[r²SCAN+rVV10] monoclinic C8H20N10Ni (P21/c, No. 14): electrons per atom (filled shells, Ni 3d) = 8.5, band centre from the valence band top (filled shells, Ni 3d) = -1.34 eV, electrons per atom (filled shells, C 2p) = 2.5, band centre from the valence band top (filled shells, C 2p) = -6.84 eV, electrons per atom (filled shells, N 2p) = 3.8, band centre from the valence band top (filled shells, N 2p) = -5.50 eV